Calculated properties

Crystal & System & Theory & Remark & Frozen-atom removal energy (to take neutral H far away with every atom frozen) [eV] \\
\hline
Si(100)-(2×1), with one H on each dimer atom, then modified (added HF: 5.1 per nm²) & recoil ejection of H from the surface, kick along the outward normal to the H atom, which has 1 H-Si bond to the surface and is outermost, 1.18 nm² cell at 0 K & HSE06 on r2SCAN geometries & the same calculation in r2SCAN missed its lab check on differences between elements' cohesive energies & 3.83 \\